Computed values

CuAl2 in No. 140, freestanding 0.57 nm (110) film, 5-layer slab, Al-terminated on both sides, outermost Al–Al interlayer spacing 1.35 Å before relaxation, ordered H adlayer on the top surface at 4.9 atoms/nm²
functional: PBEsol on rescaled r2SCAN geometries
DOS at EF per conductor atom: 0.502 states/(eV atom)

CoAl in Pm-3m, randomly placed Co vacancies, 2.8 per 100 lattice sites, or 6% of the Co sites
functional: PBEsol
density of states at the Fermi level: 0.34 states/(eV atom)

Rh in No. 225, oxygen atoms inserted at random interstitial positions, defect-to-lattice-site ratio 2.9:100
functional: r2SCAN on PBEsol geometries
density of states at the Fermi level: 1.2 states/(eV atom)

TiSi2 in No. 70, freestanding 0.64 nm (001) film, a < b < c setting, 3 atomic planes, ordered F adatoms on the top face, coverage 5.1 nm⁻²
functional: RPBE on rescaled r2SCAN geometries
remark: functionals differ widely on its moments
DOS at EF per conductor atom: 0.725 states/(eV atom)

NiSi in No. 62, freestanding 0.77 nm (100) film, atomic layers: 12, termination: Si on Ni (both surfaces), as-cut outer layer spacing: 0.87 Å, adsorbate: F (ordered, top surface), coverage: 5.4 atoms/nm²
functional: r²SCAN
DOS at EF per conductor atom: 0.454 states/(eV atom)

Os in No. 194, unsupported Ø 0.55 nm nanowire with [10-10] axial orientation, made, 8 atoms/cell
functional: r²SCAN
remark: magnetic here, unlike the bulk, perhaps spuriously; functionals differ widely on its moments; its moments gain little, and may vanish with more k-points; a lower magnetic state may have been missed
density of states at the Fermi level: 0.898 states/(eV atom)

amorphous-phase Al3Hf, quenched from the melt
functional: r2SCAN on PBEsol geometries
remark: a learned potential made the glass
density of states at the Fermi level: 0.43 states/(eV atom)
energy above the I4/mmm crystal: 0.235 eV/atom

IrSi in No. 62, unsupported Ø 0.95 nm nanowire with [100] axial orientation, made, Ir14Si14 per period, 28 atoms in total
functional: r²SCAN
density of states at the Fermi level: 0.585 states/(eV atom)

CoSi in P213, randomly placed interstitial C atoms, 6.2 per 100 lattice sites
functional: PBEsol
remark: the interstitials may not be on their most stable site; a cell changed shape, which a film might not allow; not fully relaxed
density of states at the Fermi level: 0.35 states/(eV atom)

Ta in No. 229, freestanding 0.7 nm (110) film, 3 atomic layers thick, top surface covered by an ordered chlorine overlayer at 6.5 atoms nm⁻²
functional: RPBE on rescaled r2SCAN geometries
DOS at EF per conductor atom: 1.23 states/(eV atom)

TiAl in No. 123, freestanding 0.46 nm (111) film, slab of 2 atomic layers, Miller indices based on the 4-atom cell
functional: r²SCAN
remark: a lower magnetic state may have been missed; magnetic here, unlike the bulk, perhaps spuriously
density of states at the Fermi level: 0.752 states/(eV atom)

Ru in No. 194, freestanding 1.07 nm (0001) film, 5 atomic layers thick, top surface covered by an ordered nitrogen overlayer at 7.9 atoms nm⁻²
functional: RPBE on rescaled r2SCAN geometries
DOS at EF per conductor atom: 1.10 states/(eV atom)

TiSi in No. 62, randomly distributed substitutional Ti on Si sites, 3.1 defects per 100 lattice sites, i.e. 6% of the Si sublattice
functional: LDA on PBEsol geometries
remark: run without spin, though such a defect may be magnetic
density of states at the Fermi level: 0.54 states/(eV atom)

Ni2Si in No. 62, freestanding 0.35 nm (001) film, 6 atomic layers, Ni termination top and bottom, bulk-truncated d12(Ni–Si) = 0.64 Å
functional: RPBE on rescaled r2SCAN geometries
density of states at the Fermi level: 0.573 states/(eV atom)

TaP in I41md, free-standing 0.77 nm diameter [110] nanowire, 14 atoms per repeat, as Ta7P7
functional: PBEsol + non-self-consistent spin-orbit coupling on rescaled r2SCAN geometries
remark: partly reconstructed from the ideal cut
density of states at the Fermi level: 0.591 states/(eV atom)

RuAl in No. 221, freestanding 0.63 nm (110) film, 3 atomic layers thick, top surface covered by an ordered nitrogen overlayer at 7.9 atoms nm⁻²
functional: r²SCAN
DOS at EF per conductor atom: 0.564 states/(eV atom)

Al in No. 225, freestanding 0.46 nm (111) film, 2-atomic-layer-thick film
functional: RPBE on rescaled r2SCAN geometries
density of states at the Fermi level: 0.542 states/(eV atom)

Al6Re in Cmcm, randomly placed Re vacancies, 6.1 per 100 lattice sites, or 43% of the Re sites
functional: PBEsol
remark: the perfect host distorts too
density of states at the Fermi level: 0.37 states/(eV atom)

NiAl in Pm-3m, free-standing 3.06 nm thick (111) film, 37 atomic layers, both faces Al-terminated
functional: PBEsol on rescaled r2SCAN geometries
density of states at the Fermi level: 0.466 states/(eV atom)

IrAl in No. 221, randomly located iridium vacancy defects (V_Ir), 2.8 defects per 100 lattice sites, i.e. 6% of the Ir sublattice
functional: LDA on PBEsol geometries
density of states at the Fermi level: 0.16 states/(eV atom)

Ir in Fm-3m, free-standing 0.68 nm thick (110) film, 5 atomic layers, with 9.5 O atoms/nm² adsorbed in an ordered layer on the top face
functional: PBEsol on rescaled r2SCAN geometries
DOS at EF per conductor atom: 1.05 states/(eV atom)

MoP in No. 187, unsupported Ø 0.81 nm nanowire with [10-10] axial orientation, made, Mo10P10 per period, 20 atoms in total
functional: PBEsol on rescaled r2SCAN geometries
remark: partly reconstructed from the ideal cut
smeared DOS at EF (Fermi level inside the gap): 0.341 states/(eV atom)

Pt2Si in No. 139, anti-site disordering, LRO parameter 0.75, ordered = 1, random = 0
functional: LDA on PBEsol geometries
remark: even the perfect host changes shape in PBEsol, so it may not keep this structure; the lattice partly rebuilt itself on relaxing; a cell changed shape, which a film might not allow
density of states at the Fermi level: 0.36 states/(eV atom)
excess energy per atom over the defect-free crystal: 0.198 eV/atom

Ta2N in No. 164, randomly distributed substitutional C on N sites, 6.1 defects per 100 lattice sites, i.e. 18% of the N sublattice
functional: r2SCAN on PBEsol geometries
density of states at the Fermi level: 0.38 states/(eV atom)